| crystal | space group | case | functional | remark | result |
|---|---|---|---|---|---|
| monoclinic V₂Ti₃C₅ | C2/m, no. 12 | - | optB88-vdW | doubtful: it includes the strain energy of another functional's geometry | enthalpy of formation -0.80 eV atom⁻¹ |
| CuAu-ordered InCuS₂ | P4̄m2, no. 115 | Si_In, 1 in 8 | r2SCAN+D3(BJ) | - | ΔE_sub 1.61 eV |
| BaSrPdAl | R3m | - | optB88-vdW | - | D(E) averaged from about 0.4 eV below to about 0.4 eV above E_F 0.902 states/eV per atom |
| tetragonal Zn₅PdMg₂ | I4/mmm, no. 139 | Mn_Mg, 1 in 8 | HSE06 | - | D(E) averaged from about 0.4 eV below to about 0.4 eV above E_F 0.274 states/eV per atom; spin polarization near the Fermi level -4.77 %; max. atomic spin moment m_s 4.336 Bohr magnetons |